## LuHfCN (R3m)
r2SCAN meta-GGA results
calculated band gap: 0.00 eV